Computed values

formula, space group, theory, result
KC3O5N4H, "P-1, No. 2", r²SCAN, heat of formation -0.3 eV atom⁻¹
LiPd3Ga, Cmcm, r²SCAN, dNN(Li–Pd) 2.53 Å; dNN(Pd–Ga) 2.54 Å